Formula, System, Method, Remark, Result
bare GaN(10-10), "N atom (bonded to 2 C and Sn; one of 2 alike) of intact adsorbed Sn(NMe2)4, coverage 1.01 per nm²", r2SCAN on r2SCAN+rVV10 geometries, -, "Bader charge of N (ground state) -1.30 e; Bader charge of N (with the core hole, counting its charge) -1.19 e; adsorbate's gain of Bader electrons with the core hole (which overstates the charge transfer) 0.24; range of the initial-state N 1s shifts over the like atoms (highest less lowest) 0.06 eV"
β-Si3N4(10-10) termination carrying 4.5 NH2 + 4.5 NH per nm², "surface N atom (bonded to 2 H and Si, and to Zn of the adsorbate; donating 2 H bonds to N; level with the adsorbate-free surface's top heavy atom) beside intact adsorbed ZnEt2, coverage 0.76 per nm²", r2SCAN on r2SCAN+rVV10 geometries, -, "Bader charge of N (ground state) -1.68 e; Bader charge of N (with the core hole, counting its charge) -1.48 e"
bare α-Al2O3(0001), "N atom (bonded to H, and to O and Al of the surface; donating an H bond to O) of intact adsorbed NH, coverage 0.73 per nm²", r2SCAN on r2SCAN+rVV10 geometries, "less sure, as electrons probably drifted into a level that the hole pulls down", "Bader charge of N (with the core hole, counting its charge) -0.78 e; adsorbate's gain of Bader electrons with the core hole (which overstates the charge transfer) 0.63"